Computed values

Nb6MoSn (space group Pm-3, #200), neutral niobium antisite on the molybdenum site (Nb_{Mo}), 32-atom cell by r²SCAN+D3(BJ) -> N(E) within ~0.4 eV of EF 0.704 states/eV per atom
In2GaAl5N8 (space group Cm), neutral Ga interstitial, 32-atom cell by HSE06 hybrid DFT -> theoretical E_LUMO − E_HOMO 0.000 eV
InAl8 (space group I4/mmm), (100) surface, 13.2 Å film by MS1 (remark: doubtful: it includes the strain energy of another functional's geometry) -> γ_surf 1.0 J m-2
AgCu4Al2 (space group I4/mmm) by PET-OMat-S (machine-learned potential) -> ΔEf -0.1 eV per atom
ScHfMn4 (space group F-43m, #216), iron incorporated on the manganese sublattice (Fe_{Mn}), 1 in 16 by DFT (PBEsol) (remark: doubtful: the average over energy may be far from the value at the Fermi level itself, and can even change the other way) -> DOS spin polarization near EF 23.22 %
CdHg6Te7 (space group P1, #1) by DFT (PBEsol) -> cell parameter a 4.605 Å, lattice constant b 7.965 Å, unit-cell parameter c 13.80 Å
PdNi4, (110) film, about 9 Å thick ({100} on the underlying cubic axes) by DFT-LDA -> magnetic moment 0.6 μB per atom
alpha-TeVO4 (space group P21/c), (001) surface, 12.1 Å film by HSE06 hybrid DFT -> maximum spin magnetic moment on a single atom 0.818 Bohr magnetons
BeGeN2, (110) thin film, about 7 Å thick (on the ordered crystal's own axes), with Ca for the outermost Be by rVV10 -> theoretical lowest direct band-gap energy E_dir 0.805 eV
SrTiSn3 (space group P63/mmc), (11-20) surface, 6.9 Å film by vdW-DF-cx -> theoretical bandgap energy 0.0 eV
YGaF6 (space group Fm-3m, #225), (0 0 1) slab, 8.1 Å film by r2SCAN meta-GGA -> electron affinity (EA) 3.2 eV
Mo4Pd5Pt3 (space group C2, #5) by vdW-DF-C09 -> N(E) within ~0.4 eV of EF 0.654 states/eV per atom
TiPt7 (space group I4/mmm, #139), (1 0 0) slab, 7.8 Å film by MACE-MPA-0 (machine-learned potential) -> γ_surf 2.1 J m-2
BaSr2Pd (space group Cmcm, #63) by DFT (PBEsol) -> bulk elastic modulus 18 GPa
PtTa2S6 (space group C2/m), Br substituting for S (site 2 of 3), 1 in 18 by rVV10 -> substitution energy 0.4 eV
W2Mo13 (space group P-1, #2), neutral tungsten vacancy (V_{W}), 30-atom cell by r2SCAN meta-GGA -> N(E) within ~0.4 eV of EF 0.607 states/eV per atom